Simulation summary

MoCr5AlGa (space group Pmm2), 1 + 1 superlattice by DFT (PBEsol) → formation energy per atom -0.1 eV per atom
Ir₂SiGeP₂ (space group Pm, monoclinic), superlattice with 1/1 periodicity by WC → formation energy per atom -0.6 eV per atom
FeIr₂Co (space group P4/mmm, tetragonal) by SevenNet-0 (machine-learned potential) → volume per atom 13 Å³/atom
GaInSeS (space group P3m1, trigonal) by r²SCAN+D3(BJ) → formation energy per atom -0.7 eV per atom
Rb₂TeSeS₄ (space group P1, triclinic) by DFT (PBEsol) (remark: doubtful) → harmonic average of the effective mass of holes over crystal directions 1.266 m0
Sc₂Ir₄SnGe (space group P4/nmm, tetragonal), superlattice with 2/2 periodicity by SevenNet-0 (machine-learned potential) → formation energy per atom -0.7 eV per atom
AuAg (space group R-3m) by MS2 → formation energy per atom -0.1 eV per atom; vs observed: Ag0.5Au0.5 (alloy, Fm-3m): formation enthalpy = -0.95 kcal/mol (solid solution)
Pd₂AuSn (space group Fm3̄m, cubic) by vdW-DF3-opt2 → electronic density of states near the Fermi level (within about 0.4 eV) 0.430 states/eV per atom
ZrScAl (space group P3m1, trigonal), superlattice with 4/4 periodicity by DFT (PBEsol) → volume per atom 20 Å³/atom
FrKAgAuTe₂ (space group P3̄m1, trigonal), superlattice with 2/2 periodicity by PET-MAD-S 1.6 (machine-learned potential) → G_Hill 13.17 GPa, E_Hill 33.88 GPa, C11 64.51 GPa, C12 32.11 GPa, C13 11.71 GPa, C33 28.04 GPa
ordered SrGe₀.₂₅Si₀.₇₅ (space group Pmm2, orthorhombic) by hybrid DFT (HSE06) → electronic density of states near the Fermi level (within about 0.4 eV) 0.286 states/eV per atom
Hf2Zr2MnFe3 (space group P4mm), 2 + 2 superlattice by BEEF-vdW (remark: doubtful: it includes the strain energy of another functional's geometry) → formation energy per atom -0.2 eV per atom
MnCrB2 (space group I-4m2), 1 + 1 superlattice by HSE12 → net magnetization 0.9 μB per atom
YSF (yttrium sulfide fluoride) (space group C2/m, monoclinic) by DFT (PBEsol) (remark: doubtful) → harmonic average of the effective mass of holes over crystal directions 1.044 m0
L12 TaCo₃ (space group Pm3̄m, cubic) by RPA@r²SCAN → formation energy per atom -0.1 eV per atom
TlRbLi₂TeSe (space group Pm, monoclinic), superlattice with 2/2 periodicity by DFT (PBEsol) → Te–neighbour distance averaged over the 4 closest atoms 2.818 angstrom, Se–neighbour distance averaged over the 4 closest atoms 2.597 angstrom
Pd3Pb (space group Pm-3m) by DFT (PBEsol) → computed Eg 0.0 eV
TaRhCuNi₃ (space group R3m, rhombohedral) by hybrid DFT (HSE06) → volume per atom 12 Å³/atom
BaPdAgBiSb (space group Pma2, orthorhombic), superlattice with 2/2 periodicity by v2-sregTM → electronic density of states near the Fermi level (within about 0.4 eV) 0.413 states/eV per atom
LiMgYAg (space group Pmm2, orthorhombic), superlattice with 2/2 periodicity by PET-OMAD-S (machine-learned potential) → volume per atom 21 Å³/atom
CrTi₂HfN₄ (space group Cm, monoclinic) by MACE-MPA-0 (machine-learned potential) → incompressibility 222 GPa
MnSeTe, two-dimensional crystal by rVV10 (remark: doubtful) → workfunction 4.6 eV
PrCuO₃ (space group R3̄c, rhombohedral) by DFT (PBEsol) → volume per atom 11 Å³/atom
CuGeAsTe (space group R3m) by DFT (PBEsol) → formation energy per atom 0.0 eV per atom
W4BC (space group Pca21), 2 + 2 superlattice by DFT (r2SCAN) → B–neighbour distance averaged over the 6 closest atoms 2.147 angstrom
AgCuCdSnSe₂S₂ (space group C2, monoclinic), superlattice with 1/1 periodicity by DFT (PBEsol) → formation energy per atom -0.3 eV per atom
HfZrNb4N2 (space group P21/m), 2 + 2 superlattice by r²SCAN+SOC → electronic density of states near the Fermi level (within about 0.4 eV) 0.756 states/eV per atom
NbWB₄ (space group R3m, rhombohedral), superlattice with 1/1 periodicity by hybrid DFT (HSE06) → electronic density of states near the Fermi level (within about 0.4 eV) 0.197 states/eV per atom
W3Sn (space group Pm-3n) by DFT (r2SCAN) → volume per atom 17 Å³/atom
ordered Sn₀.₅Ge₀.₅Se₂ (space group P222₁, orthorhombic), superlattice with 2/2 periodicity by DFT (r2SCAN) → formation energy per atom -0.3 eV per atom
Zr₃SiB (space group Cmcm, orthorhombic) by PET-OMat-S (machine-learned potential) → G_Hill 66.01 GPa, E_Hill 169.0 GPa, highest zone-center phonon frequency of the computed cell 552.2 1/cm, Voigt-Reuss-Hill Poisson ratio ν_VRH 0.280, polycrystalline longitudinal sound velocity 6.120 km s⁻¹, polycrystalline shear wave velocity 3.382 km s⁻¹
HfTiFe₃As₂ (space group R3m, rhombohedral), superlattice with 2/2 periodicity by DFT (r2SCAN) → formation energy per atom -0.3 eV per atom